Simulation summary

1. CuCsC<sub>4</sub>O<sub>4</sub> (Cm, #8): DFT (r2SCAN) ΔH<sub>f</sub> -0.76 eV atom⁻¹
2. In<sub>2</sub>CoZr<sub>6</sub> (P-62m, #189): DFT (r2SCAN) density 7.15 g cm⁻³, E<sub>coh</sub> 5.15 eV atom⁻¹, N(E<sub>F</sub>) 0.841 per eV per atom
3. La2SiBr2 (C2/m), species: O2: r²SCAN+rVV10 negative of the reaction energy for O<sub>2</sub> uptake 12.52 eV per molecule, first-step gravimetric O<sub>2</sub> capacity 2.9 %
4. H<sub>3</sub>F<sub>6</sub>N (R3, #146): r²SCAN+rVV10 average volume per atom 10.7 A^3/atom